* GaN(0001), with three F for every four top Ga atoms, etch step *GaF2 + HF(g) → *GaF2-F + H (on 1 N) (HF splitting its H-F bond), 1.05 nm² cell: ωB97M-V//r2SCAN+rVV10 (remark: not checked against measurements; other bonds change too; the polar slab has an unscreened field; the product isn't quite the equation's) energy of the product relative to the separated reactants -0.31 eV
* one Pt adatom at the A step of Ni(111), the step with a square microfacet: transition-state theory on RPBE (remark: the same calculation in r2SCAN+rVV10 missed its lab check on barriers; only a scale, as the barrier is under 3 kT) terrace hopping rate per path at 100 °C 1.1e+11 s⁻¹, terrace hopping rate per path at 250 °C 2.3e+11 s⁻¹, terrace hopping rate per path at 400 °C 3.5e+11 s⁻¹
* one Br atom on free-standing monolayer h-BN with a Stone–Wales defect, TS for traversing the defect, its two faces distinct once relaxed, one named upper by convention: RPBE-D3(0) on r2SCAN+rVV10 geometries (remark: bonds of the sheet break open; new bonds form within the sheet; the guest pulls one of the sheet's atoms from its place; the atom heals the defect) total m_spin 1 μB
* sapphire (Al2O3), C-on-Al substitution paired with an Al vacancy, charge +2, C1 but nearly C3 symmetry, atom: the defect's C, with 3 O as neighbours: r²SCAN (remark: the ground state's spin is unsure; a nearby empty level may soften the modes too much) Einstein frequency along the stiffest axis (all other atoms fixed) 1286 cm⁻¹, ν̃_E (intermediate-stiffness axis, all other atoms fixed) 1278 cm⁻¹, Einstein-oscillator wavenumber ν̃_E for one atom vibrating along its axis of smallest force constant in an otherwise rigid lattice 714 cm⁻¹
* TiSi2 (Cmcm), I trapped at a vacancy of Ti, I next to 10 Si and 3 Ti, one Si atom moved from its own site to a site of Ti, including the vacancy's formation, I taken from I2 gas, removed Ti referred to the pure element: r²SCAN (remark: not checked against measurements) energy of solution ΔE_sol (ZPE not included) 8.49 eV, solution energy E_sol including zero-point energy 8.51 eV
* amorphous indium gallium oxide with an atomic In:Ga ratio of 1:1, In atom (bonded to 5 O; 2.54 Å from the defect) at interstitial H (charge -1; as a hydroxyl; nearest metals Ga at 2.5 Å, In at 2.5 Å, In at 2.7 Å, In at 2.7 Å and In at 2.8 Å): r²SCAN (remark: such values missed their lab check, which had only other elements; a learned potential made the glass; it may ionize in a larger cell; metals trap two of the electrons, and in HSE06 such forms are almost never as stable as charge +1; includes a lasting rearrangement of the glass) ¹¹⁵In nuclear quadrupole coupling constant (C_Q) 201 MHz, EFG asymmetry parameter η 0.46
* amorphous gallium zinc oxide with an atomic Ga:Zn ratio of 1:5, Ga atom (neighbours O at 1.82, 1.82, 1.83 and 1.93 Å; nearest metal Zn at 3.04 Å; 2.48 Å from the defect) at interstitial H (charge +1; as a hydroxyl; nearest metals Ga at 2.5 Å, Zn at 2.6 Å, Zn at 2.9 Å, Zn at 2.9 Å and Zn at 3.0 Å): HSE06 ΔSCF on r2SCAN geometries (remark: not checked against measurements; a learned potential made the glass; without the cell's charged background, about 0.2 eV higher per unit of positive charge) Ga 2p core-level binding energy shift relative to the Ga average in the defect-free film 0.68 eV
* amorphous indium gallium oxide with an atomic In:Ga ratio of 1:2, O atom (bonded to 2 In and 2 Ga at 1.88 to 2.61 Å), quenched, defect-free, sample ID 7: HSE06 on r2SCAN geometries (remark: such values missed their lab check; a learned potential made the glass) ¹⁷O quadrupole coupling C_Q (eQV_zz/h) 4.01 MHz
* low-cristobalite SiO2(101) with 4.9 NH2 per square nanometre, etch step (*O)3Si(NH2) + HF(g) → (*O)2SiF(NH2) + *OH (HF breaking the Si-O back bond), in-plane cell area of 1.63 nm²: HSE06-D3(BJ)//r2SCAN+rVV10 with a ωB97M-V cluster correction (remark: r2SCAN+rVV10 missed its lab check on barriers; a higher saddle may lie on the way; the saddle covers only a later part of the step; the surface is metastable, as it has a lower form) E(TS) − E(adsorbed reactants) 1.45 eV, relative TS energy (separated reactants = 0) 0.80 eV
* W(110) surface with a 1/2 ML (2×1) oxygen overlayer in threefold sites, surface O atom (bonded to 3 W, and to Si of the adsorbate; 0.3 Å above the adsorbate-free surface's top heavy atom) beside the adsorbed product of the step SiMe3(NMe2) → SiMe3* + NMe2*, areal coverage of 0.88 per square nanometer: r2SCAN on r2SCAN+rVV10 geometries (remark: the product may have lower forms) atoms-in-molecules (AIM) charge on O in the ground state -1.44 e, net Bader charge of the core-ionized oxygen atom, core-hole charge included -0.92 e
* Ge4SSe3 (P-1), Cr-on-Ge substitution, ordered alloy, Wyckoff 2i, site coordination 1 S + 2 Se, d_avg = 2.53 Å: r2SCAN+rVV10 nearest-neighbor Cr-S distance (charge state +1) 2.38 Å, displacement of Cr from the lattice site in charge state +1 0.76 Å, nearest-neighbor Cr-S distance (charge state 0) 2.41 Å, displacement of Cr from the lattice site in charge state 0 0.67 Å, nearest-neighbor Cr-S distance (charge state -1) 2.49 Å, displacement of Cr from the lattice site in charge state -1 0.73 Å
* monocation [Ti(H2PO4)(OH)(H2O)4]⁺ in water solution, octahedral, doublet, ligand bound by 1 phosphoryl O, protonated at phosphoryl O ×2; ligand, in any protonation state: phosphate: ωB97M-V/SMD//B3LYP-D4 with no outer waters Wiberg index for Ti bonding to the phosphoryl O of the ligand 0.45, Wiberg bond order of the Ti–hydroxide bond 1.01, smallest WBI between Ti and a coordinated water molecule 0.27, max. WBI(Ti–OH2) 0.36
* HfZrO4 (Pc), Al on Zr's site next to Y on Zr's site, polar orthorhombic phase, Hf and Zr in alternate (001) planes, charge -1, spin 1/2, about C1 symmetry, nucleus: Zr with 7 O at 2.06 to 2.25 Å, 3.6 Å from the atom with the most spin: r2SCAN on HSE06 geometries (remark: this charge is never the stable one) quadrupolar coupling constant of ⁹¹Zr -16.2 MHz, Voronoi atomic spin population ρ -0.001 electrons
* clean Pt(111), ordered monolayer of the thiol C12H23F3S (R-SH → RS* + ½ H2, R = 12,12,12-trifluorododecyl): BEEF-vdW on rev-vdW-DF2 geometries (remark: not checked against measurements; a small difference, which magnifies errors) grafting energy per additional molecule between grafting densities of 3.75 and 4.28 nm⁻² (negative = favourable) -1.3 eV, grafting energy per additional molecule between grafting densities of 4.28 and 5.00 nm⁻² (negative = favourable) 0.2 eV
* a single Na adatom on monolayer MoS2: PBEsol (remark: the same calculation in r2SCAN+rVV10 missed its lab check on barriers) activation energy for adatom hopping along the easiest direction 0.073 eV
* reaction MoCp(CO)2(NO)* → Mo(cyclo[CCHCHCHCH])(CO)2(NO)* + H* on Mo(321) precovered with 10.8 O per nm², A = 1.67 nm²: harmonic transition-state theory on optB88-vdW//rev-vdW-DF2 (remark: the same calculation in rev-vdW-DF2 missed its lab check on clean surfaces' barriers; the barrier may be too high, as the path starts above the reactants' lowest state; may be too fast, as any rise to the separated fragments isn't counted) log10 of the rate constant of the forward reaction in s⁻¹ at 200 °C -6.5, log10 of the rate constant of the forward reaction in s⁻¹ at 300 °C -3.1, log10 of the rate constant of the forward reaction in s⁻¹ at 400 °C -0.7, common logarithm of the reaction probability per surface collision from the gas phase at 300 °C, layer blocking not included 0.0
* β-Ga2O3 (C2/m), Al on Ga's site next to Li on Ga's site, charge -1, spin 1/2, on the Ga site with 4 O at a mean 1.84 Å and the Ga site with 6 O at a mean 2.00 Å, about C1 symmetry, nucleus: Al with 6 O at 1.78 to 2.05 Å, part of the defect, 4.31 Å from the atom with the most spin: HSE06 e²qQ/h of ²⁷Al -7.83 MHz, EFG asymmetry parameter η 0.46, Voronoi atomic spin population ρ 0.000 electrons
* clean TiN(100), surface Ti atom (bonded to 5 N, and to Ga of the adsorbate; level with the adsorbate-free surface's top heavy atom) beside the adsorbed product of the step GaMe3 → GaMe2* + Me*, areal coverage of 0.86 per square nanometer: RPBE ΔSCF on r2SCAN+rVV10 geometries (remark: its lab check passed, but had no case like this; the program warned about the relaxation's electronic state; its calibration, in a metal, may not carry over; the product may have lower forms) Ti 2p3/2 core-level binding energy relative to E_F (calibrated against one experimental peak) 454.71 eV
* monoclinic (P21/c) HfO2 with Al on 3.12% of the cation sites and H on 1.56% of the anion sites, stress-free, one quasi-random Hf31AlO63H cell: HSE06 (remark: not checked against measurements) minimum pseudocubic lattice parameter 5.123 Å, intermediate pseudo-cubic cell parameter 5.159 Å, length of the longest pseudocubic cell edge 5.307 Å
* otherwise H-covered Ge(001)-2×1, reaction B2H6(g) → BH3* + BH3(g) (dissociative adsorption; one BH3 stays on the Ge atom) at the two atoms of one dimer (bare Ge and bare P), 2.56 nm² cell: r2SCAN+rVV10 (remark: not checked against measurements) adsorption energy before reaction (negative if bound) -0.24 eV, E_rxn (separated products vs. separated reactants) 1.28 eV, overall reaction energy at the best site found, separated reactants to separated products 0.74 eV
* amorphous In-Ga-Zn oxide (In:Ga:Zn = 3:1:1), In atom (bonded to 6 O; 3.85 Å from the defect) at interstitial H (charge -1; as H on metal; nearest metals In at 1.8 Å, In at 2.0 Å, Ga at 3.2 Å, Zn at 3.3 Å and Ga at 3.5 Å): r²SCAN (remark: such values missed their lab check, which had only other elements; a learned potential made the glass; usually not the lowest form at this charge; the sign means little, as η is near 1) ¹¹⁵In nuclear quadrupole coupling constant (C_Q) -153 MHz, EFG asymmetry parameter η 0.96
* CHOH adsorbed on Ir(111) already carrying 7.8 CO adsorbates per square nanometre, A = 1.03 nm²: rev-vdW-DF2 (remark: this method missed its lab check on clean surfaces; the layer rearranges into a higher form than its reference, and a lower one may exist) formation energy relative to CH4(g), H2O(g) and H2(g) 1.47 eV, shift in adsorption energy vs. the clean surface (positive if weaker) 0.54 eV
* Ge-doped Rh Σ5 (210)[001] symmetric tilt grain boundary (fcc), Γ = 1/0.81 atoms/nm²: PBEsol (remark: only its sign in r2SCAN was checked against measurements) Rice-Wang strengthening energy per solute atom (positive = strengthening, negative = embrittling), solute in its most stable site on either fracture surface -0.85 eV
* aminated m-HfO2(001) surface with bridging NH2 and bridging OH coverages of 3.8 and 3.8 nm⁻², respectively, surface Hf atom (bonded to 6 O; 1.7 Å below the adsorbate-free surface's top heavy atom) beside intact adsorbed O3, areal coverage of 0.95 per square nanometer: HSE06 ΔSCF on r2SCAN+rVV10 geometries (remark: its lab check passed, but had no case like this; the surface is metastable, as it has a lower form; at best metastable, as a reacted form is lower; a bond of the surface opens; less sure for a transition metal in a compound) Hf 4f7/2 binding energy shift relative to the substrate peak 0.07 eV
* the reaction cyclo[CCHCHCHCH]* → CHCHCHCHC* on Al/Cu-terminated η2-CuAl(001) (axes b < c < a): r2SCAN+rVV10//rev-vdW-DF2 (remark: not checked against measurements) reaction energy relative to isolated adsorbed species, without coadsorbate interactions 1.04 eV
* indium aluminum arsenide InAl3As4 (P-43m), Sn-on-In substitution, chemically ordered alloy: r2SCAN with HSE06 band edges (remark: this method missed its lab check) highest stable charge state 1 e, lower end of the stable charge-state range 0.00 e
* an adlayer of CHC on Al/Cu-terminated θ-CuAl2(101), 1.41 nm² cell: rev-vdW-DF2 (remark: the surface itself rearranges) φ (coverage 5.7 nm⁻²) 4.05 eV, average net Bader charge on each adsorbate at 5.7 nm^-2 -2.55 e, φ (coverage 8.5 nm⁻²) 3.54 eV, average net Bader charge on each adsorbate at 8.5 nm^-2 -1.85 e, φ (coverage 12.8 nm⁻²) 3.81 eV, average net Bader charge on each adsorbate at 12.8 nm^-2 -1.37 e
* Sb(N(CH3)2)3 + O → Sb(CH3NCH2)(N(CH3)2)2 + OH (gas-phase abstraction): ωB97M-V//ωB97X-D3(BJ) 298 K reaction enthalpy -55.2 kJ mol⁻¹, reaction Gibbs energy Δ_rG at 100 °C and 1 bar -69.3 kJ mol⁻¹, reaction Gibbs energy Δ_rG at 200 °C and 1 bar -73.3 kJ mol⁻¹, reaction Gibbs energy Δ_rG at 300 °C and 1 bar -77.6 kJ mol⁻¹, reaction Gibbs energy Δ_rG at 400 °C and 1 bar -81.9 kJ mol⁻¹
* uncoated hexagonal La2O3 (0001), ordered monolayer of the carboxylic acid C9H18O2 (R-COOH → RCOO* + H*, R = octyl, H* on a surface anion), packing density 3.74 molecules/nm², 2 per supercell: rev-vdW-DF2 (remark: includes a rearrangement of the surface) number of gauche torsions along the tails, N_g 0 per cell, number of adsorbate–surface bonds averaged over the molecules 3.5 per molecule, mean d(O_mol–La_surf) 2.78 Å
* amorphous InGaZnO4 with 6.9 OH per nm², loss peak (mostly the rock of CH3 bonded to N) in the infrared difference spectrum (after less before, reacting groups only, field normal to the surface, 20 cm-1 line width) of the step O-H* + O-SiMe2(NMe2)* → (O)2SiMe2* + HNMe2 (earlier: SiMe2(NMe2)2 binds at O-H and loses NMe2 as HNMe2), 1.2 nm² cell: r2SCAN+rVV10 (remark: such values missed their lab check in r2SCAN+rVV10; one small patch, and a learned potential made the glass; the product may have lower forms) harmonic frequency ω 1178 cm⁻¹
* solid Hf(C9H20N3)2Cl2 (C9H20N3 has SMILES CCN=C([N-]C(C)(C)C)N(C)C), ordered model of a disordered molecular solid, space group P21/c, 4 formula units in the primitive cell, assumed isostructural with the zirconium analog: rev-vdW-DF2 (remark: this method missed its lab check on differences between like compounds; this functional's sublimation energies depend on the pseudopotentials) E_sub (no ZPE or thermal corrections) 162.8 kJ mol⁻¹, ΔH_sub(298 K) estimated as ΔE_static − 2RT 157.9 kJ mol⁻¹, crystal dissociation energy into unrelaxed monomers 172.1 kJ mol⁻¹, energy of the gas-phase optimised molecule relative to the isolated molecule in its crystal conformation -9.3 kJ mol⁻¹
* the aqueous equilibrium [Ca(C2H4NO2)(H2O)5]⁺ + H2O ⇌ [Ca(C2H4NO2)(OH)(H2O)5] + H⁺, ligand, in any protonation state: glycinate: ωB97M-V/SMD//B3LYP-D4 with 12 explicit outer waters (remark: this method missed its lab check; the method's mean absolute error on like measurements is 1.6 log units) acidity constant pK_a at 25 °C 12.9, standard Gibbs energy of reaction (Δ_rG°) at 25 °C 73.4 kJ mol⁻¹